VBiS$_2$ (No. 2) was studied in r2SCAN, where its C$_{24}$ equals -3.0 GPa, its C$_{25}$ equals 2.4 GPa, its C$_{26}$ equals -0.1 GPa, its C$_{34}$ equals -9.3 GPa, its C$_{35}$ equals 4.2 GPa and its C$_{36}$ equals 0.3 GPa.
LaRhSb2 (P4/nmm) was studied in r2SCAN+rVV10, where its interband imaginary permittivity ε″ at 0.5 eV equals 80, its interband imaginary permittivity ε″ at 0.75 eV equals 55, its interband imaginary permittivity ε″ at 1 eV equals 38, its interband imaginary permittivity ε″ at 1.25 eV equals 21, its interband imaginary permittivity ε″ at 1.5 eV equals 13 and its interband imaginary permittivity ε″ at 2 eV equals 13.